Calculated properties

InGa3S2Se4 (Cm); HSE06 (remark: doubtful: it includes the strain energy of another functional's geometry); energy of mixing from In2SSe2 and Ga2SSe2 in the I41md structure 0.565 meV/atom